half-Heusler DyPtBi by PBE → magnetic moment per atom 1.6 Bohr magnetons per atom
IrPt2Te6 (C2/m) by PET-OMAD-S (machine-learned potential) → V/N 24 Å³ per atom